crystal & space group & case & functional & remark & result \\
\hline
tetragonal HoAu2 & No. 139 & (100) surface, 3.7 Å film & PBEsol+SOC & - & work function φ 4.13 eV \\
rhombohedral AuInSn2 & No. 160 & (11-20) surface, 6.5 Å film & DFT-r2SCAN & doubtful & electronic DOS in a window of about ±0.2 eV centered on the Fermi energy 0.224 states/eV per atom \\
cubic LaCrCl6 & No. 225 & - & r2SCAN+rVV10 & - & enthalpy of formation -2.00 eV/atom \\
Hf3Fe2Ni & P4/mmm & neutral Hf vacancy (next to 8 Fe), 24-atom cell & DFT-r2SCAN & - & electronic DOS in a window of about ±0.4 eV centered on the Fermi energy 0.608 states/eV per atom \\
trigonal NaCuTiF6 & No. 149 & - & DFT-PBEsol & - & bulk modulus K 68 GPa \\
Cs2BiF6 & P-3m1 & - & PET-MAD-S 1.6 (machine-learned potential) & - & lowest ω_opt(Γ) (< 0 if imaginary) 60.40 cm-1 \\
YSc4Hf & Amm2 & (110) surface, 8.3 Å film & DFT-PBEsol & - & work function φ 3.21 eV \\
monoclinic ordered Sn0.5Ge0.1875Si0.3125 & No. 6 & Pb_Sn (site 7 of 8), 1 in 16 & DFT-PBEsol & - & electronic DOS in a window of about ±0.4 eV centered on the Fermi energy 0.142 states/eV per atom \\
orthorhombic SrCa2Te3 & No. 71 & - & optB88-vdW & - & calculated band gap 1.62 eV \\
trilayer nickelate La438 & - & - & r2SCAN+rVV10 & - & electronic DOS in a window of about ±0.4 eV centered on the Fermi energy 0.228 states/eV per atom \\
monoclinic CsCu2Cl2I & No. 11 & neutral Cl_i, 24-atom cell, from the pure elements & DFT (LDA) & doubtful: it includes the strain energy of another functional's geometry & E_f -0.91 eV \\
tetragonal Cu2HgO4 & No. 88 & Ga_Hg, 1 in 4 & DFT-r2SCAN & - & lattice parameter a 5.586 Å; unit-cell edge length c 9.532 Å; mean dopant–neighbour distance over the 8 closest atoms 2.241 Å; ΔV_atom/V_atom -4.174 % \\
tetragonal Pt2Ni & No. 139 & (100) surface, 5.4 Å film & DFT-PBEsol & - & electronic DOS in a window of about ±0.2 eV centered on the Fermi energy 1.633 states/eV per atom; DOS spin polarization near EF -46.99 %; largest single-site spin moment (m_max) 0.946 Bohr magnetons \\
monoclinic RuRhCo3 & No. 8 & - & PET-OMat-S (machine-learned potential) & - & enthalpy of formation 0.12 eV/atom \\
tetragonal potassium tetrafluoronickelate & No. 139 & (001) surface, 13.0 Å film & DFT-HSE06 & not the ground state & largest single-site spin moment (m_max) 1.764 Bohr magnetons \\
orthorhombic CrGaSe3 & No. 36 & - & DFT (LDA) & - & largest single-site spin moment (m_max) 3.315 Bohr magnetons \\
hexagonal LaNi4Cu & No. 187 & Au_Cu, 1 in 6 & DFT-r2SCAN & - & lattice parameter a 5.028 Å; unit-cell edge length c 3.956 Å; mean dopant–neighbour distance over the 6 closest atoms 2.535 Å; ΔV_atom/V_atom 1.588 % \\
Mg2Ir5B2As & P4/mbm & neutral Mg-on-Ir antisite (14-fold site), 40-atom cell & DFT-r2SCAN & - & electronic DOS in a window of about ±0.4 eV centered on the Fermi energy 0.263 states/eV per atom \\
Cs2NaTiCl6 & Fm-3m & (110) surface, 10.9 Å film & DFT-PBEsol & - & electronic DOS in a window of about ±0.2 eV centered on the Fermi energy 0.621 states/eV per atom; DOS spin polarization near EF 100 %; largest single-site spin moment (m_max) 1.008 Bohr magnetons \\
monoclinic Hf4Ta2Al3C3 & No. 15 & - & DFT-PBEsol & - & electronic DOS in a window of about ±0.4 eV centered on the Fermi energy 0.325 states/eV per atom \\
ScHfIrCu & F-43m & (110) surface, 6.8 Å film & vdW-DF3-opt2 & - & work function φ 4.05 eV \\
tetragonal FeCo2Ni & No. 99 & (110) surface, 3.5 Å film & DFT-HSE06 & - & calculated band gap 0.00 eV \\
CuAlSTe & I212121 & - & N12 & - & calculated widest gap in the density of states around EF 1.038 eV; calculated energy gap between occupied and unoccupied states 1.038 eV \\
hexagonal AlB2N3 & No. 193 & two-dimensional (2D) nanosheet, 1 layer & rVV10 & - & enthalpy of formation -1.03 eV/atom \\